## V3Li (space group Cmmm)
r2SCAN results
enthalpy of formation: 0.2 eV atom⁻¹

## BiSe4Tl3 (space group I4/mmm, no. 139)
OFR2 results
enthalpy of formation: -0.4 eV atom⁻¹

## AgBa2Cu3O4 (space group C2/m, no. 12), [010] axis strained uniaxially by +2%
r²SCAN+rVV10 results
ΔE vs. the undeformed cell: 1.707 meV atom⁻¹
longitudinal stress in uniaxial tension (+) or compression (−): 1.621 GPa

## CdMg2PbSSe2Te (space group P1, no. 1)
PBEsol results
hole effective mass (harmonic mean over directions): 0.576 m_0
shear modulus (VRH average): 10.40 GPa
Young's modulus E in the Hill approximation: 28.15 GPa
maximum zone-centre vibrational frequency of the computational cell: 319.6 cm^-1
ΔH_mix relative to PbCd3TeSSe2 (Cm) and PbMg3TeSSe2 (Cm): 1.076 meV atom⁻¹
ν (Hill average): 0.353

## ordered Si0.625Ge0.375 (space group P-43m, no. 215)
PET-OMat-S (machine-learned potential) results
mixing enthalpy (reference states: Ge and Si, both in space group Fd-3m): 21.29 meV atom⁻¹

## ordered In0.25Ga0.5Al0.25As (space group Pmm2, no. 25), +1.6% (001) biaxial strain, out-of-plane dimension fixed
PBEsol results
remark: without LO-TO splitting
highest optical phonon frequency at Γ: 351 cm^-1

## Ag2PbS4Zn (space group I-4, no. 82)
SevenNet-0 (machine-learned potential) results
softest optical mode frequency at q = 0 (negative if unstable): 33.98 cm^-1

## Co2GeRhY2 (space group C2/m, no. 12)
PBEsol results
V/N: 16 Å3/atom

## ordered HfAuIn0.25Ga0.75 (space group P-43m, no. 215)
MACE-MPA-0 (machine-learned potential) results
V/N: 21 Å3/atom

## cadmium(II) oxide (CdO) (space group R3m, no. 160)
HSE06 results
theoretical lowest direct bandgap: 1.045 eV
lab value: CdO (phase not stated): smallest direct gap 2.28 eV (100 K, thermoreflectance)

## CCr2P2 (space group R-3m, no. 166)
LDA results
mean density of states in a window of roughly ±0.2 eV centred on EF: 0.882 states/eV per atom

## ordered Hf0.2Ti0.8S2 (space group C2/m, no. 12), biaxially strained by +0.8% in the (001) plane
r²SCAN+rVV10 results
V/N: 20 Å3/atom

## BrClGe (space group C2/m, no. 12), P = 2 GPa
HSE06 results
theoretical lowest direct bandgap: 3.102 eV

## Cd3O4Sr (space group Pm-3m, no. 221), keeping the SrCa3O4 lattice
HSE06 results
average nearest-neighbour interatomic distance: 2.451 Å
avg. NN distance at the Cd site (6 neighbors): 2.451 Å

## HfO3Sn (space group Pm-3m, no. 221)
MS0 results
hole effective mass (harmonic mean over directions): 0.385 m_0
structural energy difference relative to the R3m form: 152.1 meV atom⁻¹

## BNbRu (space group P-62m, no. 189)
PBEsol results
remark: without LO-TO splitting
highest optical phonon frequency at Γ: 593 cm^-1

## AlV3 (space group P4/mmm, no. 123), -2.4% (100) biaxial strain, out-of-plane dimension fixed
HSE06 results
mean density of states in a window of roughly ±0.2 eV centred on EF: 0.555 states/eV per atom
mean Fermi speed: 3.327 10⁵ m/s
ΔE vs. the undeformed cell: 20.91 meV atom⁻¹
mean in-plane normal stress in the tension-positive convention: -10.83 GPa

## Ge2LaO10Sc2Y (space group C2, no. 5)
r2SCAN results
theoretical bandgap energy: 4.5 eV

## ZrNbCGe (space group P-3m1)
PET-MAD-S 1.6 (machine-learned potential) results
remark: without LO-TO splitting
highest optical phonon frequency at Γ: 570 cm^-1

## Cs2InSb (space group Amm2, no. 38)
PBEsol results
remark: doubtful: the gap is so narrow that the bands may be inverted
conduction-band effective mass: 0.38 m_0

## ordered YSc0.5Ga0.5N2 (space group Pmmm, no. 47)
PBEsol results
remark: without LO-TO splitting
highest optical phonon frequency at Γ: 629 cm^-1

## B3GaAlSb5 (space group R3m)
PBEsol results
V/N: 22 Å3/atom

## Ga3NP2 (space group P6_3mc, no. 186)
PET-MAD-S 1.6 (machine-learned potential) results
enthalpy of formation: -0.3 eV atom⁻¹

## AlAs4BGa2 (space group P3m1, no. 156)
PBEsol results
B0: 78 GPa

## CuOTeY (space group P4/nmm, no. 129), P = 5 GPa
HSE06 results
theoretical bandgap energy: 2.2 eV

## Al2BiPTe4 (space group P2/m)
r2SCAN results
remark: without LO-TO splitting
highest optical phonon frequency at Γ: 283 cm^-1

## ε-Ag3Sn (space group Pmmn), +2% biaxial strain in the (001) plane
PBEsol results
mean density of states in a window of roughly ±0.2 eV centred on EF: 0.241 states/eV per atom
mean in-plane normal stress in the tension-positive convention: 2.246 GPa

## PdPtZnZr (space group Imm2, no. 44)
MS-B86bl results
V/N: 16 Å3/atom

## Ge2Si3Sn (space group I-4m2, no. 119), [001] axis strained uniaxially by +1.2%
r2SCAN results
a-axis length: 4.006 Å
length of lattice vector c: 17.35 Å
mass density: 4.153 g/cc
average nearest-neighbour interatomic distance: 2.441 Å
shortest Sn nearest-neighbour distance: 2.595 Å
maximum distance from Sn to its first-shell neighbors: 2.595 Å

## GaPSc2 (space group R-3m, no. 166)
r2SCAN results
softest optical mode frequency at q = 0 (negative if unstable): 138.5 cm^-1

## BKS4Si (space group I-4, no. 82)
PBEsol results
V/N: 22 Å3/atom

## MoNbRu (space group P4/nmm, no. 129)
r²SCAN+SOC results
theoretical bandgap energy: 0.0 eV